Calculated properties

Within hybrid DFT (HSE06), MnBiTlBr6 (P-31c) is found to have a calculated band gap of 3.67 eV.
Sr3P6O6N8 (P-3) was studied in GW (G₀W₀@r²SCAN), where its calculated band gap equals 6.90 eV.
Within hybrid DFT (HSE06), Zr3BSe2 (Fddd) is found to have a calculated band gap of 0.00 eV.
Within DFT (r2SCAN), U2Eu3O10 (C2/m) is found to have a calculated band gap of 0.00 eV.
Au2In2SeS3 (C2) was studied in hybrid DFT (HSE06), where its calculated band gap equals 1.67 eV.
Within hybrid DFT (HSE06), VNi2S4 (Imma) is found to have a calculated band gap of 0.00 eV.
CsZnScTe3 (Cmcm) was studied in hybrid DFT (HSE06), where its calculated band gap equals 1.73 eV.
Within hybrid DFT (HSE06), C6H4N2O2S (P2_1/c) is found to have a calculated band gap of 3.58 eV.
Zn2Ag3Sr2 (C2/m) was studied in DFT (r2SCAN), where its calculated band gap equals 0.00 eV.
Ga8In3Zn3 (Immm) was studied in DFT (r2SCAN), where its calculated band gap equals 0.00 eV.
Zr2AgLi3S6 (C2/m) was studied in hybrid DFT (HSE06), where its calculated band gap equals 1.26 eV.
Within hybrid DFT (HSE06), CaAu2GeSe4 (I222) is found to have a calculated band gap of 1.58 eV.